First-principles data

PBE+SOC run on L10 PdAu [P4/mmm] (remark: doubtful) finished: DOS near EF (about ±0.2 eV) = 0.638 states/eV per atom
r²SCAN run on Ta₅NbN₆(10-10) slab [P-62m], d_slab = 13.5 Å finished: DOS near EF (about ±0.2 eV) = 0.290 states/eV per atom
r²SCAN run on AgCu₂Sn(0 0 1) slab [Cmcm], d_slab = 6.6 Å (remark: doubtful) finished: DOS near EF (about ±0.2 eV) = 0.387 states/eV per atom
GGA-PBE run on CoNiGeSi [P2₁] finished: DOS near EF (about ±0.2 eV) = 0.447 states/eV per atom
GGA-PBE run on Nb(1 1 0) slab [Im-3m], d_slab = 9.2 Å finished: DOS near EF (about ±0.2 eV) = 1.218 states/eV per atom
r²SCAN run on Hf5ZrN6 [C2/m], (100) surface, 4.8 Å film finished: DOS near EF (about ±0.2 eV) = 0.644 states/eV per atom
LDA run on PdNi(11-20) slab [R-3m], d_slab = 8.1 Å finished: DOS near EF (about ±0.2 eV) = 1.880 states/eV per atom, DOS spin polarization near EF = -70.73 %, largest atomic spin magnetic moment = 0.901 Bohr magnetons
r²SCAN run on Nb₃VN₄ [P-6m2] finished: DOS near EF (about ±0.2 eV) = 0.238 states/eV per atom